r2SCAN meta-GGA run on tungsten silicide (WSi₂) (I4/mmm), freestanding 0.46-nm-diameter nanowire oriented along the [100] direction, 4 atoms per repeat, as W2Si2 (remark: not checked against measurements; the relaxation wasn't fully converged; magnetic here, unlike the bulk, perhaps spuriously) finished: excess energy with respect to bulk at 0 K with metallic tungsten as the reference for surplus atoms = 2.059 eV per atom, nominal-area surface energy γ (0 K, excess atoms at the chemical potential of bulk W metal) = 2.83 J/m2
r2SCAN meta-GGA run on amorphous Ru₅₀Zr₅₀, without spin, neighbours within 0.45 Å of the summed covalent radii (remark: a learned potential made the glass) finished: average first-shell coordination of Ru by Ru = 4.16, average coordination number of Ru by Zr = 7.17, average coordination number of Zr by Ru = 7.17, average first-shell coordination of Zr by Zr = 7.27
r2SCAN-D4//ωB97X-D3(BJ) run on gas-phase dissociative ionization e⁻ + SnMe2I → SnMe2 + I⁺ + 2 e⁻ (remark: not checked against measurements) finished: 0 K thermochemical threshold energy = 12.40 eV
r2SCAN with a full core hole run on amorphous indium zinc oxide with an atomic In:Zn ratio of 1:3, O atom (neighbours In at 2.08 Å (which has 5 O), Zn at 2.12 Å (5 O), Zn at 2.15 Å (4 O), In at 2.21 Å (5 O); 2.87 Å from the defect) at an O vacancy (charge +2; the missing O was bonded to 2 In and 2 Zn; nearest metals In at 1.6 Å, Zn at 2.8 Å, In at 2.8 Å, Zn at 3.2 Å and Zn at 3.2 Å), 1 eV broadening, energy scale calibrated to ZnO's measured peak (remark: such values missed their lab check; a learned potential made the glass; includes a lasting rearrangement of the glass) finished: leading-edge position of the O K-edge XAS at σ_abs = 0.25 Mb = 531.20 eV, O K-edge XAS centroid (528–548 eV) = 538.10 eV, energy position of peak 1 of 3 in the O K-edge X-ray absorption near-edge structure = 532.6 eV, photon energy of O K-edge absorption peak 2 of 3 = 534.8 eV, hν at O K-edge XAS peak 3 of 3 = 538.2 eV
HSE06 hybrid DFT run on interstitial H in the near-interface region of a pseudomorphic Al₀.₂₅Ga₀.₇₅N/GaN(0001) heterostructure, 5.0 Å into the Al0.25Ga0.75N from interface 1, the Ga face, (0001), of GaN against Al0.25Ga0.75N, bonded to 1 N at charge +1, bonded to 1 Al + 2 Ga at charge -1 (remark: one site in one model) finished: net magnetic moment (spin only) in charge state 0 = 1 μ_B, IAO charge on the hydrogen atom (q = 0) = 0.04 e, largest Hirshfeld atomic magnetic moment, on H, in charge state 0 = 0.35 μ_B
optB88-vdW//r2SCAN+rVV10 run on methylated amorphous SiO2 (a model of SiOCH), with 2.8 Si-CH3 and 1.4 OH per nm², H2 adsorbed on a full inhibitor layer of butylphosphonic acid (bound by BuPO3H2 + OH* → PC4H10O3* + H2O; 0.7 per nm²), 1.45 nm² cell (remark: r2SCAN+rVV10 missed its lab check on layers' densities and losses; one patch of a glass that a learned potential made; the slab may have a lower form) finished: adsorption energy of the intact molecule, negative when bound = -0.14 eV
DFT (PBEsol) run on tungsten at the coincidence-lattice interface between the (0001) face of Ru and the (001) face of TiN, one solute atom per 1.01 nm², matched at 16:11 surface cells, rotated by 4.3°, TiN strained by 3.1% and -0.2% (remark: the same calculation in r2SCAN missed its lab check; an idealized interface, with no sites tried inside the TiN) finished: change in Griffith work of interfacial separation per solute atom (Rice-Wang, negative if embrittling), solute on the TiN fracture surface = 5.86 eV
r2SCAN+rVV10//rev-vdW-DF2 run on solid Ga2(tmeda)(Me)6, molecular crystal, space group P21/c, 2 formula units per primitive cell (remark: the same calculation in rev-vdW-DF2 missed its lab check on differences between like compounds; melting and decomposition are ignored; a very soft mode may overstate the entropy and pressure) finished: log10 VP (Pa, 25 °C) = -2.7, log10 VP (Pa, 50 °C) = -1.1, log10 VP (Pa, 100 °C) = 1.5, log10 VP (Pa, 150 °C) = 3.4, T_sub(P_vap = 1 Torr) = 388 K